Computed values

| Compound | System | Theory | Remark | Result |
|---|---|---|---|---|
| Si(001) surface with a 2×1 surface unit cell and Cl termination | reaction Si2H6(g) + Cl* → SiH3* + SiH3Cl(g) (exchange with a surface group; the two bonds swap partners) at a surface Si atom, 2.36 nm² cell | ωB97M-V//r2SCAN+rVV10 with a CCSD(T) cluster correction | not checked against measurements; includes a rearrangement after desorption | energy required to desorb the gaseous product 0.00 eV |
| a-SiO2 surface with OH coverage of 4.1 nm⁻² | etch step (*O)SiF3 + SF4(g) → *OSF3 + SiF4(g) (SF4 breaking the last Si-O back bond; once the site has reacted with 2 HF), at the Si that starts bonded to F at 1.56, F at 1.57, F at 1.57 and O at 1.60 Å, whose 1.60 Å bond breaks, 1.45 nm² cell | r2SCAN+rVV10 | not checked against measurements; a better way to the gas may need less; one patch of a glass that a learned potential made; one site of one small amorphous model; the surface is metastable, as it has a lower form | E_des of the gaseous product 0.46 eV |
| otherwise clean Si0.5Ge0.5(001)-2×1, strained to the lattice of Si (−2.0%) | reaction H* + H* → H2(g) (recombinative desorption) at neighbouring atoms of two dimers in one row (Si-H and Ge-H), 2.36 nm² cell | rev-vdW-DF2//r2SCAN+rVV10 | not checked against measurements; includes a rearrangement after desorption; one random arrangement of the alloy | energy required to desorb the gaseous product -0.20 eV |
| Mo(110) with 3.6 Cl/nm² on the terrace | etch step *MoOCl2 + *Cl → MoOCl3(g) (the Mo is an adatom, and takes Cl from the terrace), 1.12 nm² cell | r2SCAN+rVV10 | not checked against measurements; the open-shell product is less sure; the product is barely a minimum | E_des(product) 5.42 eV |
| fluorinated monoclinic HfO2(-111), with 18.3 F per nm² | ligand transfer F* + SiCl2(CH3)2 → Cl* + SiFCl(CH3)2, which hands Cl to a top Hf atom (originally bonded to 5 F and 3 O), 1.31 nm² cell | ωB97M-V//r2SCAN+rVV10 | not checked against measurements; includes a rearrangement after desorption; the ligand ends on another atom; the starting site has a lower form; the surface is metastable, as it has a lower form | E_des(product) -0.64 eV |
| β-Si3N4(0001) with 6.0 F and 6.0 NH per nm² | etch step (*N)SiF3 + *Si-F → *N-*Si + SiF4(g), where the two that stay were already bonded before the step (SiF4 leaving, with a neighbour's F; once the site has reacted with 2 HF), 1.50 nm² cell | ωB97M-V//r2SCAN+rVV10 with a CCSD(T) cluster correction | r2SCAN+rVV10 missed its lab check on desorption; the product is barely a minimum | E_des(product) 0.44 eV |
| pristine α-Al2O3(0001) | etch step *OH + *OH → *O + H2O(g) (H2O forming from OH and a neighbouring OH; once the site has reacted with 2 HBr), 1.37 nm² cell | rev-vdW-DF2//r2SCAN+rVV10 | not checked against measurements; the product is barely a minimum | E_des of the gaseous product 1.22 eV |
| AlN(10-10) with each surface Al terminated by one F and each surface N by one H | etch step *AlF + *NH + HF(g) + HF(g) → *AlF-F + *NH-H + HF(g) (HF splitting its H-F bond over AlF and NH, with a second HF as the proton's relay), 0.93 nm² cell | r2SCAN+rVV10 | not checked against measurements; a better way to the gas may need less | E_des of the gaseous product 0.65 eV |